| compound | space group | system | theory | laser power converter efficiency at a wavelength of 405 nm [%] | Voc (405 nm laser) [V] | short-circuit current density Jsc normalized to laser irradiance at 405 nm [mA/W] | fill factor (FF) under a 405 nm laser [%] |
|---|---|---|---|---|---|---|---|
| PbCrO4 | P21/c | light: 405, lifetime: 1, gap: HSE06, bands: semilocal | a photovoltaic cell's simulation (drift-diffusion, with HSE06's gap and AMSET on r2SCAN's bands) | 57.6 | 2.19 | 305 | 86 |